First-principles data

LiNbO3-type ZnSnO3 in R3c (+1.5% uniaxial strain along [1-100]) was studied in DFT (PBEsol), where its volume equals 11 Å³ per atom.
trigonal Mo2ZrSiC4 in P3m1 was studied in HSE12 (remark: without LO-TO splitting), where its highest zone-center phonon frequency equals 785 cm⁻¹.
Rb2CaZnF6 in Fm-3m was studied in AK13, where its mean electron effective mass equals 0.82 electron masses.
orthorhombic GaIn4AsP4 in Imm2 was studied in r2SCAN+D3(BJ), where its computed smallest direct gap equals 0.879 eV.
Within MACE-MPA-0 (machine-learned potential), VIrCo in P63/mmc is found to have a formation energy of -0.4 eV per atom.
cubic ordered Ti0.5Zr0.5Zn in Fm-3m was studied in r2SCAN meta-GGA, where its formation energy equals -0.3 eV per atom.
Within r2SCAN+rVV10, ZnBiTe in Pmn21 is found to have a formation energy of 0.0 eV per atom.
In2AlGaSe4 in P1 was studied in DFT (PBEsol), where its volume equals 26 Å³ per atom.